At the LDA level, SnPbGe2Si8 [P1] (+2.4% biaxial strain in the (010) plane) shows a computed VBM–CBM gap of 0.0 eV. According to HSE06, TiHf2S2Se4 [No. 5] has a computed minimum direct energy gap of 1.559 eV and a hole eff. mass (directional harmonic avg.) of 0.272 m0. According to MS2, anhydrite (CaSO4) [No. 63] (+1.6% uniaxial strain along [100]) has a computed VBM–CBM gap of 6.6 eV. At the SCAN level, Cd2GeS4 [I-4] shows an electron band mass of 0.23 m0. According to rev-vdW-DF2, Cs3AuCl2 [No. 139] (remark: without LO-TO splitting) has a highest-frequency Γ mode without LO–TO splitting of 118 1/cm. According to r2SCAN+D3(BJ), ordered Al0.25Ga0.75P [No. 38] has a static dielectric constant of 10. According to r²SCAN, Hf2GaC [No. 166] (+0.75% uniaxial strain along [11-20]) has a density of states within about 0.2 eV of the Fermi energy of 0.260 states/eV per atom, a ⟨vF⟩ of 6.921 10⁵ m/s, a strain energy per atom of 0.737 meV/atom and a uniaxial stress (tension positive) of 1.971 GPa. According to PBEsol, InAsO4 [No. 63] has a bulk modulus B0 of 77 GPa. According to PBEsol, Al3B2NAs4 [No. 160] has an atomic volume of 16 Å³/atom. At the MACE-MPA-0 (machine-learned potential) level, TiVCo2Sb2 [No. 115] shows an enthalpy of formation of -0.4 eV atom⁻¹. According to Stillinger-Weber (force field), ordered Hg0.4Zn0.6Se0.2Te0.8 [No. 160] has a bulk modulus B0 of 49 GPa. According to PET-OMat-S (machine-learned potential), Ti6Li2ZnSn3 [C2/m] has a bulk modulus B0 of 91 GPa.